r²SCAN-D4/SMD//B3LYP-D4 gives the aqueous cleavage of the Y-O bond of Y(OH)2(H2O)-OSi(OH)3 (a cluster model of a silicate of Y) by HF2⁻ (3 further explicit waters, etchant at 1 mol/L, a path on which the metal first binds the new group) (remark: this method missed its lab check; includes the metal's uptake of water; the metal may hold too few waters; forms with a further bridge, which can be much lower, were left out) a ΔG‡(TS2) with respect to the separated reactants for Y–F bond formation at 25 °C of -85.6 kJ mol⁻¹ and a ΔG(TS3, Y–O cleavage) vs. separated reactants at 25 °C of -85.9 kJ mol⁻¹.